Calculated properties

When CoPt2Cu3 (P3m1, no. 156) is calculated with WC, the total magnetic moment per atom is 0.33 μB/atom. We ran LDA on CoIrNi2Cu4 (Pm, no. 6) (1/1 superlattice) and found that its total magnetic moment per atom is 0.32 μB/atom. We ran RPBE on Fe2Pt4CuNi (P4/mmm, no. 123) (1/1 superlattice) (remark: not the ground state) and found that its total magnetic moment per atom is 1.09 μB/atom. We ran PBEsol on Hf2Zr2NbVN6 (P3m1, no. 156) (1/1 superlattice) (remark: not the ground state) and found that its total magnetic moment per atom is 0.01 μB/atom. When VNbO4 (I-4m2, no. 119) is calculated with PBE, the total magnetic moment per atom is 0.31 μB/atom. We ran PBEsol on Sn2ZrRuO6 (R3m, no. 160) and found that its total magnetic moment per atom is 0.20 μB/atom. When MnCrNi2As2 (Pm, no. 6) (2/2 superlattice) is calculated with PBEsol, the total magnetic moment per atom is 0.77 μB/atom. We ran revPBE on Mn2Pt3Ni3 (Pmmm, no. 47) and found that its total magnetic moment per atom is 1.19 μB/atom. We ran LAK on MnFe3Pt2Ni2 (Amm2) and found that its total magnetic moment per atom is 1.91 μB/atom. When CdMnS2 (P3m1) is calculated with AM05, the total magnetic moment per atom is 1.25 μB/atom. We ran rev-vdW-DF2 on a sheet of CoI2 (two layers, parallel, I over I) and found that its total magnetic moment per atom is 0.33 μB/atom. When MnPtSe2 (Pmma, no. 51) is calculated with HSE06, the total magnetic moment per atom is 1.05 μB/atom. When a sheet of VTeSe is calculated with LDA, the total magnetic moment per atom is 0.25 μB/atom. When WRu2Co (P-6m2) is calculated with PBE, the total magnetic moment per atom is 0.38 μB/atom. We ran PBE on FeNiB2 (Amm2) and found that its total magnetic moment per atom is 0.19 μB/atom. When VGeSe4 (P-3m1, no. 164) (1/1 superlattice) is calculated with r2SCAN+rVV10, the total magnetic moment per atom is 0.18 μB/atom. When MnFeCo2Pt2Ni2 (Pmmm) (1 + 1 superlattice) is calculated with r2SCAN, the total magnetic moment per atom is 1.57 μB/atom. We ran LDA on TiCrN2 (P4/mmm, no. 123) and found that its total magnetic moment per atom is 0.62 μB/atom. When Bi2AlRuO6 (R3, no. 146) (1/1 superlattice) is calculated with PBE, the total magnetic moment per atom is 0.10 μB/atom. In the lab, FeB (Pnma) shows a saturation moment per atom of 0.56 μB (extrapolated to 0 K). We ran rev-vdW-DF2 on FeB (Cmcm) and found that its total magnetic moment per atom is 0.64 μB/atom. We ran LDA on a sheet of VTe2 (untwisted bilayer, Te facing a hollow of the other layer) and found that its total magnetic moment per atom is 0.26 μB/atom. We ran PBE on Co3Ni3N2 (P321, no. 150) (1/1 superlattice) and found that its total magnetic moment per atom is 0.26 μB/atom. When Fe2Co2NiPt (P4mm) (1 + 1 superlattice) is calculated with PBEsol, the total magnetic moment per atom is 1.57 μB/atom. When RuCoNi (P3m1, no. 156) is calculated with PBE, the total magnetic moment per atom is 0.69 μB/atom.